First-principles data

According to r²SCAN shifted to the HSE06 gap, ordered Na$_{0.75}$Li$_{0.25}$F (Cmmm) has a refractive index at long wavelengths of 1.34, an electronic permittivity of 1.79, a refractive index at 589 nm of 1.34, a birefringence at long wavelengths of 0.000, a birefringence at 589 nm of 0.000 and a Abbe number of 110.
At the r²SCAN+U shifted to the HSE06 gap level, NiNb$_2$O$_6$ (P4$_2$/mnm) shows a refractive index at long wavelengths of 2.35, an electronic permittivity of 5.52, a refractive index at 589 nm of 2.45, a birefringence at long wavelengths of 0.090, a birefringence at 589 nm of 0.088 and a Abbe number of 17.
According to r²SCAN+U+rVV10 shifted to the HSE06 gap, MnCl$_3$ (P$\bar{1}$) has a refractive index at long wavelengths of 2.10, an electronic permittivity of 4.42, a refractive index at 589 nm of 2.36, a birefringence at long wavelengths of 0.487, a birefringence at 589 nm of 0.768 and an onset of direct absorption at 1 per μm of 2.24 eV.
At the r²SCAN shifted to the HSE06 gap level, K$_3$Gd(BH$_4$)$_6$ (P2$_1$/c) shows a refractive index at long wavelengths of 1.56, an electronic permittivity of 2.45, a refractive index at 589 nm of 1.58, a birefringence at long wavelengths of 0.003, a birefringence at 589 nm of 0.003 and a Abbe number of 53.
According to r²SCAN shifted to the HSE06 gap, Ra$_2$Fe$_2$OSe$_2$F$_2$ (I4/mmm) has a refractive index at long wavelengths of 2.11, an electronic permittivity of 4.46, a refractive index at 589 nm of 2.18, a birefringence at long wavelengths of 0.121, a birefringence at 589 nm of 0.155 and a Abbe number of 20.
At the r²SCAN+U+rVV10 shifted to the HSE06 gap level, Ni(NO$_3$)$_2$·4H$_2$O (P$\bar{1}$) shows a refractive index at long wavelengths of 1.61, an electronic permittivity of 2.58, a refractive index at 589 nm of 1.63, a birefringence at long wavelengths of 0.246, a birefringence at 589 nm of 0.264 and a Abbe number of 45.
According to r²SCAN+rVV10 shifted to the HSE06 gap, AgPbCl$_3$ (Cm) has a refractive index at long wavelengths of 2.05, an electronic permittivity of 4.20, a refractive index at 589 nm of 2.13, a birefringence at long wavelengths of 0.070, a birefringence at 589 nm of 0.085 and a Abbe number of 19.
At the r²SCAN+rVV10 shifted to the HSE06 gap level, KGdMgTe$_3$ (Cmcm) shows a refractive index at long wavelengths of 2.47, an electronic permittivity of 6.10, a refractive index at 589 nm of 2.74, a birefringence at long wavelengths of 0.132, a birefringence at 589 nm of 0.253 and an onset of direct absorption at 1 per μm of 2.54 eV.
At the r²SCAN shifted to the HSE06 gap level, Rb$_2$PO$_3$ (C2/m) shows a refractive index at long wavelengths of 1.58, an electronic permittivity of 2.48, a refractive index at 589 nm of 1.59, a birefringence at long wavelengths of 0.011, a birefringence at 589 nm of 0.014 and a Abbe number of 55.
At the r²SCAN+U shifted to the HSE06 gap level, KVMoF$_6$ (P312) shows a refractive index at long wavelengths of 1.48, an electronic permittivity of 2.20, a refractive index at 589 nm of 1.50, a birefringence at long wavelengths of 0.035, a birefringence at 589 nm of 0.042 and a Abbe number of 44.
At the r²SCAN+rVV10 shifted to the HSE06 gap level, Na$_2$CeMgTe$_4$ (P2/m) shows a refractive index at long wavelengths of 2.84, an electronic permittivity of 8.06, a refractive index at 589 nm of 2.91, a birefringence at long wavelengths of 0.330, a birefringence at 589 nm of 0.071 and an onset of direct absorption at 1 per μm of 1.44 eV.
According to r²SCAN shifted to the HSE06 gap, Na$_2$Pd$_3$O$_4$ (Immm) has a refractive index at long wavelengths of 2.56, an electronic permittivity of 6.53, a refractive index at 589 nm of 2.80, a birefringence at long wavelengths of 0.486, a birefringence at 589 nm of 0.709 and an onset of direct absorption at 1 per μm of 2.82 eV.
According to r²SCAN shifted to the HSE06 gap, Li$_5$GaO$_4$ (Pmmn) has a refractive index at long wavelengths of 1.65, an electronic permittivity of 2.73, a refractive index at 589 nm of 1.67, a birefringence at long wavelengths of 0.033, a birefringence at 589 nm of 0.036 and a Abbe number of 47.
At the r²SCAN+U shifted to the HSE06 gap level, Fe$_3$B$_7$O$_{13}$F (R3c) shows a refractive index at long wavelengths of 1.68, an electronic permittivity of 2.82, a refractive index at 589 nm of 1.70, a birefringence at long wavelengths of 0.018, a birefringence at 589 nm of 0.018 and a Abbe number of 63.
At the r²SCAN shifted to the HSE06 gap level, Ac6CmO12 (R-3) shows a refractive index at long wavelengths of 2.19, an electronic permittivity of 4.80, a refractive index at 589 nm of 2.45, a birefringence at long wavelengths of 0.034, a birefringence at 589 nm of 0.020 and an onset of direct absorption at 1 per μm of 1.68 eV.
At the r²SCAN shifted to the HSE06 gap + SOC level, Ba2ThCd2Sb4 (C2/m) shows a refractive index at long wavelengths of 3.89, an electronic permittivity of 15.1, a refractive index at 589 nm of 4.26, a birefringence at long wavelengths of 0.202, a birefringence at 589 nm of 0.854 and an onset of direct absorption at 1 per μm of 0.48 eV.
According to r²SCAN+U shifted to the HSE06 gap, NaCeCl$_4$ (P$\bar{1}$) has a refractive index at long wavelengths of 1.66, an electronic permittivity of 2.76, a refractive index at 589 nm of 1.68, a birefringence at long wavelengths of 0.024, a birefringence at 589 nm of 0.025 and a Abbe number of 54.
At the r²SCAN shifted to the HSE06 gap + SOC level, LiAcBiH (P3m1) shows a refractive index at long wavelengths of 3.32, an electronic permittivity of 11.0, a refractive index at 589 nm of 4.88, a birefringence at long wavelengths of 0.116, a birefringence at 589 nm of 0.358 and an onset of direct absorption at 1 per μm of 1.74 eV.
At the r²SCAN shifted to the HSE06 gap level, NaCu$_3$TiS$_4$ (P$\bar{4}$3m) shows a refractive index at long wavelengths of 2.41, an electronic permittivity of 5.79, a refractive index at 589 nm of 2.59, a Abbe number of 9.3, an onset of direct absorption at 1 per μm of 3.21 eV and a calculated onset above band gap of 0.48 eV.
According to r²SCAN+U+rVV10 shifted to the HSE06 gap, Cs$_2$VI$_2$Br$_4$ (I4/mmm) has a refractive index at long wavelengths of 2.22, an electronic permittivity of 4.94, a refractive index at 589 nm of 2.02, a birefringence at long wavelengths of 0.106, a birefringence at 589 nm of 0.513 and an onset of direct absorption at 1 per μm of 1.42 eV.
According to r²SCAN+U shifted to the HSE06 gap, MgAlCrO$_4$ spinel (Imma) has a refractive index at long wavelengths of 1.83, an electronic permittivity of 3.34, a refractive index at 589 nm of 1.85, a birefringence at long wavelengths of 0.055, a birefringence at 589 nm of 0.061 and a Abbe number of 47.
At the r²SCAN+rVV10 shifted to the HSE06 gap level, C$_9$H$_9$ClO (Fdd2) shows a refractive index at long wavelengths of 1.75, an electronic permittivity of 3.06, a refractive index at 589 nm of 1.80, a birefringence at long wavelengths of 0.305, a birefringence at 589 nm of 0.352 and a Abbe number of 22.
At the r²SCAN shifted to the HSE06 gap level, BaPr$_2$ZnO$_5$ (I4/mcm) shows a refractive index at long wavelengths of 2.04, an electronic permittivity of 4.15, a refractive index at 589 nm of 2.08, a birefringence at long wavelengths of 0.018, a birefringence at 589 nm of 0.020 and a Abbe number of 37.
According to r²SCAN+U+rVV10 shifted to the HSE06 gap, FrKMnBr4 (P21/m) has a refractive index at long wavelengths of 1.74, an electronic permittivity of 3.04, a refractive index at 589 nm of 1.77, a birefringence at long wavelengths of 0.020, a birefringence at 589 nm of 0.022 and a Abbe number of 33.